Calculated properties

formula & space group & system & theory & remark & result \\
\hline
bare C54-TiSi2(001) & - & S atom (bonded to Si and Ti of the surface) of reacted SO2 (split into 2 × O (on Si and Ti) and S (on Si and Ti)), coverage 0.64 per nm² & r²SCAN on r²SCAN+rVV10 geometries & the thin slab distorts; the surface is metastable, as it has a lower form; other products may be lower & Bader charge on S in the ground state -1.05 e; final-state partial charge on S from Bader analysis, including the charge of the core hole -0.74 e; Bader electrons gained by the adsorbate upon core-hole creation (overestimates the charge transfer) 0.71 \\
monoclinic HfO2 & - & S_O-Sn_Hf associate, charge 0, on the O site with 3 Hf at 2.04 to 2.14 Å, atom: S with 1 Sn at 2.31 Å, 4 Hf at 2.43 to 3.12 Å and 6 O at 2.69 to 2.89 Å, part of the defect & r²SCAN & - & ground-state Bader charge of S -1.00 e \\
SiC & P63mc & S on C's site at the quadruple Shockley stacking fault (4,4) on (0001), 4H polytype, Zhdanov numbers counted towards the Si face, charge 0 & r²SCAN (VASP) & the charge may not stay on the guest & Bader charge of S at the site nearest the fault plane -1.6 e; d_min(S–Si) at the site closest to the fault plane 2.191 Å; distance of the S atom from its nominal position when occupying the site nearest the fault plane 0.02 Å; Bader charge on S in the bulk-like region far from the fault -1.6 e; d_min(S–Si) far from the fault 2.161 Å; off-center displacement of S far from the fault 0.07 Å \\
hydroxylated α-Al2O3(1-102), with 4.1 terminal OH and 4.1 bridging OH per nm² & - & S atom (in C2H5S; bonded to C, and to Al of the surface; accepting 2 H bonds from O) of reacted EtSH (split into C2H5S (on Al) and H (on O)), coverage 0.82 per nm² & r²SCAN on r²SCAN+rVV10 geometries & other products may be lower & Bader charge on S in the ground state -0.69 e; final-state partial charge on S from Bader analysis, including the charge of the core hole -0.38 e; Bader electrons gained by the adsorbate upon core-hole creation (overestimates the charge transfer) 0.26 \\
hexagonal TaN & #187 & diffusion of interstitial sulfur, S on the N site with that atom kicked out in the ground state, at the highest saddle point for 3D diffusion, where S has 3 Ta and 6 N neighbors & r²SCAN & - & Bader charge on S -0.66 e; Bader atomic volume of sulfur 11.4 Å³ \\
trigonal Ni2Al3 & #164 & diffusion of interstitial sulfur, ground state S on an Ni site with that Ni atom ejected, highest saddle for diffusion in the (001) plane, S coordinated by 5 Ni and 4 Al, host Al relaxed off lattice sites & r²SCAN & - & Bader charge on S -0.98 e; Bader atomic volume of sulfur 18.4 Å³ \\